Computed values

Compound; Space group; Case; Functional; Result; experiment
Hf2CN4; P-3m1; (0001) in-plane biaxial strain of +1%; HSE06; "calculated minimum direct band gap 3.725 eV; harmonic average of the effective mass of holes over crystal directions 1.120 m_e; average of the two in-plane principal stresses (tension taken as positive) 3.136 GPa"; -
NaTiSe4; P21/c; (010)-plane biaxial strain: +3%, cell clamped out of plane; r²SCAN+D3(BJ); calculated minimum direct band gap 1.245 eV; -
BaSrGeAs2; P21; -; HSE06; calculated minimum direct band gap 1.276 eV; -
PbSrSTe; R3m; -; r²SCAN+rVV10; calculated minimum direct band gap 2.042 eV; -
Mg3Al2P4; C2/c; under 6 GPa; HSE06; calculated minimum direct band gap 2.034 eV; -
C4H6N2O2Ge; Pmmn; -; r²SCAN+D3(BJ); calculated minimum direct band gap 5.536 eV; -
BeCd3S2Se2; R3m; -; TPSSh; calculated minimum direct band gap 1.754 eV; -
ZnAl4As4Te; R3m; on the lattice of ZnAl4As4Se; HSE06; "calculated minimum direct band gap 2.341 eV; G_VRH 39.65 GPa; Young's modulus E in the Hill approximation 102.6 GPa; C11 144.5 GPa; C12 56.15 GPa; C13 48.22 GPa"; -
MgTeMoO6; P21212; (001) in-plane biaxial strain of +2%; r²SCAN+rVV10; calculated minimum direct band gap 3.381 eV; -
Te4As3PSe2; Cm; -; HSE06+D3(BJ); "calculated minimum direct band gap 0.612 eV; harmonic average of the effective mass of holes over crystal directions 0.200 m_e"; -
C12H9NOS2; P21/c; -; LDA; calculated minimum direct band gap 2.337 eV; -
3R-AgGaO2; -; -; r2SCAN; calculated minimum direct band gap 2.294 eV; AgGaO2 (β, cristobalite structure, Pna21): band gap = 2.18 eV